AgB2O4 (I-42d)
functional: r²SCAN shifted to the HSE06 gap
refractive index at 589 nm (across c): 2.81
refractive index at 589 nm (along c): 2.20

MnGeO2 (P21)
functional: r²SCAN+U+rVV10 shifted to the HSE06 gap
refractive index at 589 nm (along c): 2.31
refractive index at 589 nm (along b): 2.40
refractive index at 589 nm (along a): 2.99

Ni2InSbO6 (R3)
functional: r²SCAN+U shifted to the HSE06 gap
refractive index at 589 nm (across c): 2.10
refractive index at 589 nm (along c): 2.07

Na2O10Te2U (C2/m)
functional: r²SCAN shifted to the HSE06 gap
refractive index at 589 nm (at 23° from c): 1.85
refractive index at 589 nm (along b): 1.89
refractive index at 589 nm (at 21° from a): 1.92

F6Mn (P-1)
functional: r²SCAN+U+rVV10 shifted to the HSE06 gap
refractive index at 589 nm (at 22° from a): 1.97
refractive index at 589 nm (nearly perpendicular to the ac plane): 2.65
refractive index at 589 nm (at 14° from c): 3.19

Cs2RbScBi2 (Ibam)
functional: r²SCAN+rVV10 shifted to the HSE06 gap
refractive index at 589 nm (along a): 3.75
refractive index at 589 nm (along b): 3.74
refractive index at 589 nm (along c): 3.21

C3H6N8O (P2_1/c)
functional: r²SCAN+rVV10 shifted to the HSE06 gap
refractive index at 589 nm (at 5° from c): 1.49
refractive index at 589 nm (along b): 1.91
refractive index at 589 nm (nearly perpendicular to the bc plane): 1.97

Gd3Fe4CmO12 (Pm)
functional: r²SCAN+U shifted to the HSE06 gap
refractive index at 589 nm (along b): 2.30
refractive index at 589 nm (at 4° from a): 2.32
refractive index at 589 nm (nearly perpendicular to the ab plane): 2.34

Bi2(SO4)3 (C2/c)
functional: r²SCAN shifted to the HSE06 gap+SOC
refractive index at 589 nm (at 37° from c): 1.83
refractive index at 589 nm (along b): 1.86
refractive index at 589 nm (at 49° from a): 1.89

La2CdO2Se2 (P42/nmc)
functional: r²SCAN shifted to the HSE06 gap
refractive index at 589 nm (across c): 2.54
refractive index at 589 nm (along c): 2.49

CuGa2NaSe4 (I-4)
functional: r²SCAN shifted to the HSE06 gap
refractive index at 589 nm (across c): 2.94
refractive index at 589 nm (along c): 2.78

CrN4Tb2 (P2_1/m)
functional: r²SCAN shifted to the HSE06 gap
refractive index at 589 nm (along b): 2.88
refractive index at 589 nm (at 46° from a): 2.98
refractive index at 589 nm (at 27° from c): 3.07

BaF5Sc (C2/c)
functional: r²SCAN shifted to the HSE06 gap
refractive index at 589 nm (along a): 1.57
refractive index at 589 nm (along c): 1.58
refractive index at 589 nm (along b): 1.60

AcBi2Cs3Se6 (C2/m)
functional: r²SCAN+rVV10 shifted to the HSE06 gap
refractive index at 589 nm (perpendicular to the ab plane): 2.78
refractive index at 589 nm (along b): 3.03
refractive index at 589 nm (along a): 3.03

C28H28P6 (P-1)
functional: r²SCAN+rVV10 shifted to the HSE06 gap
refractive index at 589 nm (at 24° from b): 1.87
refractive index at 589 nm (at 30° from c): 1.99
refractive index at 589 nm (nearly perpendicular to the bc plane): 2.10

nickel(II) dicyanamide (P4_2/mnm)
functional: r²SCAN shifted to the HSE06 gap
refractive index at 589 nm (across c): 1.55
refractive index at 589 nm (along c): 2.03

Bi2Pb3Se6 (R-3m)
functional: r²SCAN+rVV10 shifted to the HSE06 gap
refractive index at 589 nm (across c): 6.21
refractive index at 589 nm (along c): 5.42

C12H11CdCl2N5O3 (P-1)
functional: r²SCAN+rVV10 shifted to the HSE06 gap
refractive index at 589 nm (at 29° from a): 1.60
refractive index at 589 nm (at 33° from b): 1.95
refractive index at 589 nm (at 50° from c): 2.30

InPS4 (P2_1/c)
functional: r²SCAN+rVV10 shifted to the HSE06 gap
refractive index at 589 nm (at 64° from c): 2.30
refractive index at 589 nm (along b): 2.44
refractive index at 589 nm (at 19° from a): 2.47
observed: InPS4 (I-4): refractive index = 2.3963 (at 546 nm, in the basal plane)

CrO6TeTm (P-31c)
functional: r²SCAN+U shifted to the HSE06 gap
refractive index at 589 nm (across c): 2.01
refractive index at 589 nm (along c): 1.91

BaF7TiZn (P2_1/c)
functional: r²SCAN+U shifted to the HSE06 gap
refractive index at 589 nm (at 24° from a): 1.55
refractive index at 589 nm (along b): 1.56
refractive index at 589 nm (at 27° from c): 1.58

B2Ba2KNaO6 (C2/m)
functional: r²SCAN shifted to the HSE06 gap
refractive index at 589 nm (at 31° from c): 1.69
refractive index at 589 nm (along b): 1.73
refractive index at 589 nm (at 21° from a): 1.73

Br6MgNaSc (P-31c)
functional: r²SCAN+rVV10 shifted to the HSE06 gap
refractive index at 589 nm (across c): 1.91
refractive index at 589 nm (along c): 1.89

Ca2GaInSe5 (Cmc2_1)
functional: r²SCAN+rVV10 shifted to the HSE06 gap
refractive index at 589 nm (along a): 2.96
refractive index at 589 nm (along b): 2.82
refractive index at 589 nm (along c): 3.05